DFT results

r2SCAN run on m-HfO2, B_i defect, in the q = -1 charge state (remark: such values missed their lab check) finished: O 1s E_B(defective) − E_B(pristine) in the initial-state picture for an atom 1.4 Å from the defect centre = 1.46 eV, O 1s E_B(defective) − E_B(pristine) in the initial-state picture for an atom 2.3 Å from the defect centre = 0.00 eV, O 1s binding energy shift from the defect-free crystal in the initial-state approximation, for one atom 2.7 Å from the defect centre (lower value of 2 site types at this distance) = -0.50 eV, O 1s BE(defective) − BE(pristine), initial state only, single atom, higher-valued of 2 kinds of site at 2.7 Å from the defect centre = -0.24 eV, O 1s E_B(defective) − E_B(pristine) in the initial-state picture for an atom 2.8 Å from the defect centre = -0.06 eV, O 1s binding energy shift from the defect-free crystal in the initial-state approximation, for one atom 2.9 Å from the defect centre (lower value of 2 site types at this distance) = -0.43 eV
r2SCAN run on α-quartz SiO2 in P3221, (Ge_Si + F_O) complex, in the q = -1 charge state (remark: such values missed their lab check) finished: O 1s binding energy shift from the defect-free crystal in the initial-state approximation, for one atom 3.4 Å from the defect centre (lower value of 2 site types at this distance) = -0.82 eV, O 1s BE(defective) − BE(pristine), initial state only, single atom, higher-valued of 2 kinds of site at 3.4 Å from the defect centre = -0.75 eV, O 1s E_B(defective) − E_B(pristine) in the initial-state picture for an atom 3.5 Å from the defect centre = -0.90 eV, O 1s E_B(defective) − E_B(pristine) in the initial-state picture for an atom 4.1 Å from the defect centre = -0.75 eV
r2SCAN run on monoclinic ZrO2 in P21/c, interstitial H next to interstitial O, charge +1, on the O site with 3 Zr at 2.05 to 2.16 Å (remark: such values missed their lab check) finished: O 1s E_B(defective) − E_B(pristine) in the initial-state picture for an atom 0.9 Å from the defect centre = 1.51 eV, O 1s E_B(defective) − E_B(pristine) in the initial-state picture for an atom 1.7 Å from the defect centre = 2.11 eV, O 1s E_B(defective) − E_B(pristine) in the initial-state picture for an atom 2.3 Å from the defect centre = 0.15 eV, O 1s E_B(defective) − E_B(pristine) in the initial-state picture for an atom 2.7 Å from the defect centre = 2.69 eV, O 1s E_B(defective) − E_B(pristine) in the initial-state picture for an atom 2.9 Å from the defect centre = 0.31 eV, O 1s E_B(defective) − E_B(pristine) in the initial-state picture for an atom 3.1 Å from the defect centre = 0.20 eV
r2SCAN run on HfZrO4 in Pc, N on O's site, polar orthorhombic phase, Hf and Zr in alternate (001) planes, charge +3, on the O site with 2 Zr at 2.04 to 2.16 Å and 1 Hf at 2.13 Å (remark: such values missed their lab check) finished: O 1s E_B(defective) − E_B(pristine) in the initial-state picture for an atom 1.9 Å from the defect centre = 2.77 eV, O 1s E_B(defective) − E_B(pristine) in the initial-state picture for an atom 2.0 Å from the defect centre = 2.77 eV, O 1s binding-energy shift from the defect-free crystal in the initial-state approximation (average of 2 atoms 2.7 Å from the defect center, 3rd highest shift of 3 distinct groups at that distance) = 0.42 eV, initial-state O 1s core-level binding energy shift relative to the pristine crystal for an atom 2.7 Å from the defect center (2nd highest value among 3 inequivalent site types at that distance) = 0.49 eV, initial-state O 1s core-level binding-energy shift relative to the perfect crystal (single atom 2.7 Å from the defect center, highest value among 3 inequivalent sites at that distance) = 0.82 eV, O 1s E_B(defective) − E_B(pristine) in the initial-state picture for an atom 3.0 Å from the defect centre = 0.50 eV
r2SCAN run on alpha-Al2O3 in R-3c, Cl on O's site next to interstitial O, charge -1 (remark: such values missed their lab check) finished: O 1s E_B(defective) − E_B(pristine) in the initial-state picture for an atom 4.3 Å from the defect centre = -0.89 eV, O 1s E_B(defective) − E_B(pristine) in the initial-state picture for an atom 6.2 Å from the defect centre = -0.85 eV, O 1s E_B(defective) − E_B(pristine) in the initial-state picture for an atom 6.4 Å from the defect centre = -0.80 eV